When spinel copper(II) gallate is calculated with MS2 (remark: not the ground state), the magnetic moment is 0.00 μB/atom.